Simulation summary

A (110) film of MnO (about 9 Å thick, with Co for the outermost Mn) was studied in GGA-PBEsol, where its computed band-gap energy equals 0.00 eV.